DFT results

RPBE run on C diffusion along the Cu(111)/Si-terminated 3C-SiC(111) coincidence interface, 13:9 heterointerface supercell, azimuthal angle 13.9°, misfit strain of -1.4% and -1.4% accommodated in SiC (remark: the same calculation in r2SCAN missed its lab check; an idealized interface) finished: segregation energy from its most stable site in bulk Cu (negative if bound) = -0.43 eV
RPBE run on indium diffusion along the Σ11 (113)[1-10] symmetric tilt grain boundary in face-centered cubic copper (remark: the same calculation in r2SCAN missed its lab check) finished: segregation energy from its most stable site in bulk Cu (negative if bound) = -0.31 eV